Formula; Case; Functional; Local moment of the impurity atom [μB]; Change in total magnetic moment due to the defect [μB]
fcc cobalt metal; substitutional zirconium impurity; PBEsol; -0.3; -5.2